Simulation summary

compound  space group  system  method  remark  result  observed
Ga5AlP6  C222  +2.4% (001) biaxial strain  r2SCAN  -  hole conductivity effective mass (directional harmonic mean) 0.247 m_e; energy relative to the unstrained structure 10.35 meV per atom; average in-plane normal stress (+ tensile, − compressive) 3.306 GPa  -
ZnPb  P-6m2  -  PBEsol  -  electronic DOS in a window of about ±0.2 eV centered on the Fermi energy 0.416 states/eV per atom  -
CsK3Cl4  R-3m  uniaxial strain ∥ [11-20]: -0.8%  SevenNet-l3i5+D3(BJ) (machine-learned potential)  -  energy relative to the unstrained structure 0.113 meV per atom; σ_uniaxial (tensile > 0) -0.138 GPa  -
AgAl4  I4/mmm  -  PET-OMat-S (machine-learned potential)  -  mean atomic volume 16.7 Å^3/atom  -
SnGeSi2O8  Pm  +2% (001) biaxial strain  HSE06@PBE  -  calculated smallest direct gap 3.951 eV  -
MnFeCoNi5  Pmmm  -  SevenNet-0 (machine-learned potential)  -  lowest optical phonon frequency at Γ (imaginary shown as negative) 111.7 cm-1  -
Cs2SnICl5  I4mm  +1.5% biaxial strain in the (100) plane  PBE  -  hole conductivity effective mass (directional harmonic mean) 1.329 m_e; energy relative to the unstrained structure 0.503 meV per atom; average in-plane normal stress (+ tensile, − compressive) 0.213 GPa  -
rock-salt AgCl  Fm-3m  -  PBEsol  -  isotropic shear modulus μ (Hill approximation) 7.78 GPa; Young's modulus (Voigt–Reuss–Hill average) 22.32 GPa; C11 77.46 GPa; C12 45.75 GPa; C44 4.62 GPa  shear modulus 7.1 GPa, Young's modulus 20 GPa, C11 59.2 GPa (rock-salt, single crystal, 300 K), C12 36 GPa (NaCl structure), C44 6.25 GPa (single crystal, 293 K, ultrasonic)
Ta2VN3  P-6  -  LAK  doubtful  electronic DOS in a window of about ±0.2 eV centered on the Fermi energy 0.164 states/eV per atom  -
Co3NiSi8  Cmmm  -  rSCAN  -  electronic DOS in a window of about ±0.4 eV centered on the Fermi energy 0.263 states/eV per atom  -
Ba2ScSbO6  P4/mmm  -  r2SCAN  -  ΔEf -2.87 eV per atom  -
Ti2PdZn  P4/mmm  -2% (001) biaxial strain  PBE  -  electronic DOS in a window of about ±0.2 eV centered on the Fermi energy 1.048 states/eV per atom; average Fermi velocity 2.507 10⁵ m/s  -
Sn2SeTe  Amm2  -  rev-vdW-DF2  -  unit cell dimension a 4.444 Å; b lattice parameter 4.394 Å; unit-cell edge length c 12.09 Å; density 6.247 g/cm3; average nearest-neighbor distance ⟨dNN⟩ 2.838 Å; minimum distance from Te to its nearest neighbors 2.951 Å  -
gallium phosphide (GaP)  F-43m  in the GaAs lattice  PBE  -  bulk modulus B0 39 GPa  unstrained GaP (zincblende, F-43m): bulk modulus 88.7 GPa
TaCrMoC3  P3m1  -  PBEsol  -  mean atomic volume 9.9 Å^3/atom  -
Sc2Ru3Fe3C2  P-4m2  -  PET-OMat-S (machine-learned potential)  without LO-TO splitting  top zone-centre optical mode 690 cm-1  -
wurtzite ZnO  P63mc  +1.5% uniaxial strain along [11-20], other dimensions held  PBE+D3  -  lowest optical phonon frequency at Γ (imaginary shown as negative) 104.5 cm-1  -
Hf3SnO8  P2/m  at 3 GPa  PBE  -  unit cell dimension a 4.830 Å; b lattice parameter 3.215 Å; unit-cell edge length c 9.659 Å; density 8.659 g/cm3; average nearest-neighbor distance ⟨dNN⟩ 2.082 Å; mean Sn-site bond distance (CN = 6) 2.088 Å  -
osmium diselenide (OsSe2)  Pnnm  -  WC  -  calculated bandgap 0.36 eV  -
Ge2HfTiO6  Pmm2  -  WC  -  calculated smallest direct gap 2.177 eV  -
Sc2InGaO6  R3  -2.25% biaxial strain in the (10-10) plane  PBE  doubtful  hole conductivity effective mass (directional harmonic mean) 2.004 m_e  -
B2 ErZn  Pm-3m  uniaxial strain ∥ [110]: -1%  r2SCAN+D4  -  electronic DOS in a window of about ±0.2 eV centered on the Fermi energy 1.255 states/eV per atom; average Fermi velocity 2.443 10⁵ m/s; spin polarization near EF -44.72 %; highest spin moment of any atom 2.780 μ_B; σ_uniaxial (tensile > 0) -1.089 GPa  -
CaZn2P2  P-3m1  -1.5% (10-10) biaxial strain  PBEsol  -  lowest optical phonon frequency at Γ (imaginary shown as negative) 90.85 cm-1  -
HfNb2MoN4  Cm  uniaxial strain ∥ [001]: +1.5%  PBE  -  electronic DOS in a window of about ±0.2 eV centered on the Fermi energy 0.330 states/eV per atom; energy relative to the unstrained structure 3.175 meV per atom; σ_uniaxial (tensile > 0) 6.435 GPa  -
In2AlN3  I-4m2  -  LDA  -  mean atomic volume 13.4 Å^3/atom  -
AgNiAsCl  R3m  -  PET-OMat-S (machine-learned potential)  -  bulk modulus B0 61 GPa  -
scandium tantalate (ScTaO4)  Pnc2  uniaxial strain ∥ [001]: +1.6%  PBEsol  -  energy relative to the unstrained structure 1.551 meV per atom; σ_uniaxial (tensile > 0) 2.732 GPa  -
hafnium oxide (HfO2)  P4_2/nmc  -  r2SCAN  -  lowest optical phonon frequency at Γ (imaginary shown as negative) 61.03 cm-1; mean high-frequency relative permittivity 4.730; mean long-wavelength refractive index 2.175; birefringence Δn (ne − no) -0.109  HfO2 (phase not stated): electronic permittivity 4 (refractive index squared), refractive index 2.08 (at 600 nm, 298 K)
InGaAlP3  Imm2  -1.5% (001) biaxial strain  PBE0@PBE  -  calculated bandgap 2.78 eV  -
copper antimony diselenide (CuSbSe2)  R3m  -  PBE  -  ΔEf -0.02 eV per atom  CuSbSe2 (Pnma): formation enthalpy -98.5 kJ/mol (298 K, EMF)
AuCu9In2  Cmmm  6 GPa  PBE  -  electronic DOS in a window of about ±0.4 eV centered on the Fermi energy 0.312 states/eV per atom  -
Na2CrO2  Immm  -  PBE  -  density 3.109 g/cm3; average nearest-neighbor distance ⟨dNN⟩ 2.131 Å; unit cell dimension a 2.969 Å; b lattice parameter 4.719 Å; unit-cell edge length c 9.909 Å; mean Cr-site bond distance (CN = 4) 1.981 Å  -